When CaCu6Sb4 (#174) is calculated with r2SCAN meta-GGA, the electrons per atom (filled shells, Cu 3d) is 9.8, the band centre from the Fermi level (filled shells, Cu 3d) is -3.44 eV, the electrons per atom (filled shells, Sb 5s) is 1.8, the band centre from the Fermi level (filled shells, Sb 5s) is -9.76 eV, the electrons per atom (filled shells, Sb 5p) is 3.9 and the band centre from the Fermi level (filled shells, Sb 5p) is -3.71 eV.